Crystal	Symmetry	Method	Remark	Excess enthalpy over a mechanical mixture of R3̄ Rb₂LuGaBr₆ and R3̄ Rb₂LuGaCl₆ [meV/atom]
Rb2LuGaBr5Cl	P1	PET-OMAD-S (machine-learned potential)	doubtful: the cell and its end members may not have kept one structure	-4.232
triclinic GaLuRb₂Br₃Cl₃	P1	TM	doubtful: it includes the strain energy of another functional's geometry	-3.565